| formula | space group | case | functional | remark | result | measured |
|---|---|---|---|---|---|---|
| ordered AlSb0.25As0.75 | P3m1 | - | GFN1-xTB (tight binding) | without LO-TO splitting | highest zone-center phonon frequency 404 cm⁻¹ | - |
| Pb2TiHfO6 | P4/mmm | - | PBE | - | density 9.072 g/cm³; mean distance to the nearest neighbour 2.172 Å; lattice constant a 5.736 Å; lattice constant c 4.098 Å; mean distance from the Hf site to its 6 nearest neighbours 2.075 Å | - |
| WSe2 | - | 2D slab | r2SCAN | - | electron affinity 3.7 eV | - |
| ReSeS | P-6m2 | - | PBE+D3(BJ) | - | formation energy -0.2 eV per atom | - |
| TiGe | P63/mmc | - | PBE | - | density 4.611 g/cm³; mean distance to the nearest neighbour 2.532 Å; lattice constant a 4.448 Å; lattice constant c 5.064 Å; mean distance from the Ti site to its 4 nearest neighbours 2.550 Å | TiGe (orthorhombic, Pmm2): density 5.86 g/cm³ |
| MoSi2-type Au2Al | - | - | MACE-MPA-0 (machine-learned potential) | - | lowest optical phonon at the zone centre (negative if imaginary) 84.34 cm⁻¹ | - |
| Fe2CoCu | P2/m | +1.2% biaxial strain parallel to (001) | LDA | - | net magnetic moment 1.7 μB per atom | - |
| PFeO3 | P4mm | P = 5 GPa | SCAN | - | net magnetic moment 1.0 μB per atom | - |
| PtSe2 | - | 2D slab | PBE | - | lattice constant a 3.745 Å; mean distance to the nearest neighbour 2.529 Å; height between the outermost atoms 2.623 Å | - |
| SnGaSbTe4 | - | 2D slab | BLYP | doubtful | electron affinity 4.6 eV | - |
| GaAl5P6 | Pm | - | PBEsol | - | volume 20 Å³ per atom | - |
| CuHgCl4 | P-4m2 | - | r2SCAN | doubtful: it includes the strain energy of another functional's geometry | formation energy -0.6 eV per atom | - |
| zincblende ZnS | F-43m | +1% biaxial strain parallel to (001) | PBEsol | - | energy relative to the unstrained cell 0.979 meV/atom; mean in-plane stress, positive in tension 0.906 GPa | - |
| TiTaNbRu3 | Pmm2 | - | PBE | doubtful: it includes the strain energy of another functional's geometry | formation energy -0.4 eV per atom | - |
| PbTaTe3 | P63/mmc | - | PBE | - | density of states within about 0.2 eV of the Fermi level 0.578 states/eV per atom | - |
| CdI2 | - | 2D slab | SCAN | without LO-TO splitting | highest zone-center phonon frequency 125 cm⁻¹ | - |